Q: What does r2SCAN meta-GGA give for the B_i-N_i defect pair in copper (space group Fm-3m, cubic) (108-site supercell, 3.85 Å apart, sharing 1 host neighbour, B beside 6 Cu, N beside 6 Cu)?
A: The change in relaxation volume upon pair formation is 0.2 Å3, the maximum host-atom displacement is 0.32 Å, the Bader charge on B is -0.25 e, the d_min(B-Cu) is 1.91 Å, the Bader charge on N is -1.22 e and the d_min(N-Cu) is 1.90 Å.